We ran HSE06 hybrid DFT on BaGe3O4 (space group P-62c) (+1.6% biaxial strain in the (10-10) plane) and found that its calculated band gap is 3.17 eV.
We ran HISS on PtAu4Cu3 (space group Pmmm) and found that its calculated band gap is 0.00 eV.
When Hf2Mo3 (space group R-3m) is calculated with HSE03, the calculated band gap is 0.00 eV.
We ran HSE06 hybrid DFT on NaLi₂MoO₄ (space group I-42m) and found that its calculated band gap is 1.99 eV.
We ran evGW0@r2SCAN on Ba₃ZrTi₂O₉ (space group Amm2) (P = 3 GPa) and found that its calculated band gap is 3.99 eV.
When ordered RbMg₀.₅Cd₀.₅F₃ (space group Fm-3m) (-2% equibiaxial strain in (001)) is calculated with DFT (PBEsol), the calculated band gap is 5.08 eV.
We ran r2SCAN meta-GGA on Ca2ScBiO6 (space group R-3) and found that its calculated band gap is 2.79 eV.
We ran HSE06 hybrid DFT on SnSi7C2 (space group Cm) (-1.6% biaxial strain in the (001) plane) (remark: doubtful) and found that its calculated band gap is 0.23 eV.
We ran sX-LDA on AgCu₂AsSe₄ (space group P-42m) and found that its calculated band gap is 0.00 eV.
We ran HSE06 hybrid DFT on Ti₃VO₈ (space group Immm) (+0.75% equibiaxial strain in (100)) and found that its calculated band gap is 2.29 eV.
We ran revTPSS on Cs₂PtSb₂ (space group Cmcm) and found that its calculated band gap is 0.86 eV.
When LiScZrCoCu₂Al₃ (space group Pm) is calculated with HSE06 hybrid DFT, the calculated band gap is 0.00 eV.
When FeRu₃Al₁₂ (space group Amm2) (-0.75% equibiaxial strain in (001)) is calculated with CAM-B3LYP, the calculated band gap is 2.85 eV.
When AlIn₅P₆ (space group P31m) is calculated with DFT (PBEsol), the calculated band gap is 0.99 eV.
When V5NiSi2 (space group P-4m2) is calculated with HISS+SOC, the calculated band gap is 0.00 eV.
We ran HSE06 hybrid DFT on CaOF (space group C2/m) and found that its calculated band gap is 5.84 eV.